Crystal	Symmetry	System	Method	Remark	Result
Ni$_{12}$P$_5$	P-1	neutral native P interstitial, 34-atom host supercell	DFT-LDA	-	N(E) within ~0.4 eV of E$_F$ 0.548 states/eV per atom
Y$_8$GeAs$_4$S$_3$	R-3m	Al dopant on an As site (site 2 of 2), 1 out of 8	GGA-PBEsol	-	N(E) within ~0.4 eV of E$_F$ 0.289 states/eV per atom
Cu$_3$Mg$_2$P	P6$_3$/mmc	C dopant on a P site, 1 out of 6	r²SCAN	-	N(E) within ~0.4 eV of E$_F$ 0.201 states/eV per atom
Ni$_4$Co$_3$W	I4/mmm	-	GGA-PBEsol	-	N(E) within ~0.4 eV of E$_F$ 1.130 states/eV per atom; spin polarisation near the Fermi level -34.56 %; maximum local spin moment 1.717 μB
Ti$_2$Hf$_2$C$_3$N	R-3m	neutral Hf vacancy, 32-atom host supercell	TASK	-	N(E) within ~0.4 eV of E$_F$ 0.213 states/eV per atom
MoNb$_4$CN$_4$	P3m1	-	DFT-LDA	-	N(E) within ~0.4 eV of E$_F$ 0.199 states/eV per atom
Ga$_3$ZnIr$_4$Ca$_2$	P-4m2	-	HSE03	-	N(E) within ~0.4 eV of E$_F$ 0.315 states/eV per atom
InAg$_3$Mg$_2$	Cmmm	-	r²SCAN+D3(BJ)+SOC	-	N(E) within ~0.4 eV of E$_F$ 0.235 states/eV per atom
Hf5Ge3	P63/mcm	In substituting for Hf (8-fold site), 1 in 20	r²SCAN+D3(BJ)-ATM+SOC	-	N(E) within ~0.4 eV of E$_F$ 0.507 states/eV per atom
Ba3NiO5	I4/mcm	-	r²SCAN	-	N(E) within ~0.4 eV of E$_F$ 0.442 states/eV per atom; spin polarisation near the Fermi level -65.02 %; maximum local spin moment 1.979 μB
Cu4SiGe	Imma	-	GGA-PBEsol	-	N(E) within ~0.4 eV of E$_F$ 0.327 states/eV per atom; alloy formation enthalpy from the P4/nmm parent compounds Cu$_2$Ge and Cu$_2$Si 4.956 meV atom⁻¹
Nb2V2CN3	P3m1	-	GGA-PBEsol	-	N(E) within ~0.4 eV of E$_F$ 0.414 states/eV per atom
Sn$_8$Au$_2$NiCo	I4/mmm	-	r²SCAN	-	N(E) within ~0.4 eV of E$_F$ 0.436 states/eV per atom
La$_4$CaSe$_5$	I4/m	-	r²SCAN+SOC	-	N(E) within ~0.4 eV of E$_F$ 0.508 states/eV per atom
La2MnIr3Si4	C222	Ge substituting for Si (site 3 of 3), 1 in 12	HISS	-	N(E) within ~0.4 eV of E$_F$ 0.423 states/eV per atom; spin polarisation near the Fermi level 3.02 %; net spin magnetic moment per cell 11.5 μB; maximum local spin moment 4.049 μB
ReFe	Pmma	-	GGA-PBEsol	-	N(E) within ~0.4 eV of E$_F$ 0.979 states/eV per atom
Ni$_3$Si	Pm-3m	Re dopant on a Si site, doped with 12.5% rhenium	GGA-PBEsol	-	N(E) within ~0.4 eV of E$_F$ 0.642 states/eV per atom
beta-W	-	substitutional In dopant (12-fold site), 1 out of 32	r²SCAN+SOC	-	N(E) within ~0.4 eV of E$_F$ 0.458 states/eV per atom
SrFeRhAs2	I-4m2	-	MS-B86bl	-	N(E) within ~0.4 eV of E$_F$ 0.455 states/eV per atom
Zn$_3$Sr$_4$Ge	Pmm2	neutral Ge vacancy, 32-atom host supercell	GGA-PBEsol	-	N(E) within ~0.4 eV of E$_F$ 0.799 states/eV per atom
Zr$_4$SiC$_2$	P2$_1$/m	neutral native C interstitial, 28-atom host supercell	GGA-PBEsol	-	N(E) within ~0.4 eV of E$_F$ 0.445 states/eV per atom
TaCr$_3$Cu$_2$S$_8$	R-3m	Ni dopant on a Cr site, 1 out of 6	GGA-PBEsol	not the ground state	N(E) within ~0.4 eV of E$_F$ 0.393 states/eV per atom; spin polarisation near the Fermi level 12.18 %; net spin magnetic moment per cell 12.97 μB; maximum local spin moment 2.592 μB
ZnRu$_5$Ta$_4$	P4/mmm	-	r²SCAN+SOC	-	N(E) within ~0.4 eV of E$_F$ 0.805 states/eV per atom
Nb$_5$Ta$_7$	Cmmm	Ti dopant on a Nb site (site 3 of 3), 1 out of 10	r²SCAN	-	N(E) within ~0.4 eV of E$_F$ 1.344 states/eV per atom